Ge2SbGaTe5 [P3m1] was studied in vdW-DF-C09 (remark: doubtful: it includes the strain energy of another functional's geometry), where its heat of formation equals -0.16 eV/atom. Within PET-MAD-S 1.6+D3(BJ) (machine-learned potential), BiSb$_{3}$Se$_{3}$Te$_{3}$ [No. 160] is found to have a heat of formation of -0.26 eV/atom. Within MACE-MPA-0+D3(BJ) (machine-learned potential), Ta$_{2}$ScLaO$_{8}$ [No. 8] is found to have a heat of formation of -3.36 eV/atom. Within DFT (LDA), LuLaO$_{3}$ [No. 167] is found to have a heat of formation of -3.83 eV/atom. Within vdW-DF-cx, CoRuSi$_{4}$ [No. 166] (remark: doubtful: it includes the strain energy of another functional's geometry) is found to have a heat of formation of -0.38 eV/atom. Ti$_{2}$SrBaO$_{6}$ [No. 99] was studied in LAK (remark: doubtful: it includes the strain energy of another functional's geometry), where its heat of formation equals -3.46 eV/atom. Cu$_{3}$IrW$_{2}$Ti$_{2}$ [No. 107] was studied in vdW-DF, where its heat of formation equals -0.03 eV/atom. wurtzite BeSe was studied in DFT (PBEsol), where its heat of formation equals -0.80 eV/atom. Within PBE+U, hexagonal ErGd2Ni11B4 [P6/mmm] is found to have a heat of formation of -0.45 eV/atom. Ti3CN2 [C2/m] was studied in DFT (PBEsol), where its heat of formation equals -1.62 eV/atom. Within SevenNet-0 (machine-learned potential), SnCd$_{3}$Ga$_{2}$O$_{8}$ [No. 8] is found to have a heat of formation of -1.35 eV/atom. Within vdW-DF-cx, Mg$_{4}$HgTe$_{5}$ [No. 82] (remark: doubtful: it includes the strain energy of another functional's geometry) is found to have a heat of formation of -0.68 eV/atom. A sheet of HfZrSe2Te2 was studied in DFT (r2SCAN) (remark: doubtful: it includes the strain energy of another functional's geometry), where its heat of formation equals -1.27 eV/atom. Within DFT (PBE), Pb$_{2}$AsPS$_{6}$ [No. 12] is found to have a heat of formation of -0.05 eV/atom. Within DFT (PBEsol), PdNi$_{2}$ [No. 164] (remark: doubtful) is found to have a heat of formation of 0.08 eV/atom. Within r2SCAN+rVV10, Ge$_{3}$Si$_{7}$ [No. 160] (remark: doubtful: it includes the strain energy of another functional's geometry) is found to have a heat of formation of 0.02 eV/atom. Within rSCAN, CdSiO$_{2}$ [No. 187] (remark: doubtful: it includes the strain energy of another functional's geometry) is found to have a heat of formation of -1.43 eV/atom. RbFeCrF6 [Imma] was studied in PBE+U, where its heat of formation equals -2.95 eV/atom. ZrHfGe$_{2}$O$_{8}$ [No. 12] was studied in DFT (PBE) (remark: doubtful: it includes the strain energy of another functional's geometry), where its heat of formation equals -2.31 eV/atom. Within SevenNet-0 (machine-learned potential), ZnSn$_{2}$CaO$_{4}$ [No. 99] (remark: doubtful: it includes the strain energy of another functional's geometry) is found to have a heat of formation of -1.62 eV/atom. Within r2SCAN+rVV10, NbTiGe$_{2}$Si$_{2}$ [No. 22] (remark: doubtful: it includes the strain energy of another functional's geometry) is found to have a heat of formation of -0.45 eV/atom. Within DFT (PBE), Ir$_{6}$LiP$_{4}$ [No. 187] is found to have a heat of formation of -0.45 eV/atom. Zn$_{3}$MgS$_{4}$ [No. 156] was studied in PET-OMAD-S (machine-learned potential), where its heat of formation equals -0.96 eV/atom. Within revPBE, TaTiBa$_{2}$O$_{6}$ [No. 123] (remark: doubtful: it includes the strain energy of another functional's geometry) is found to have a heat of formation of -2.85 eV/atom.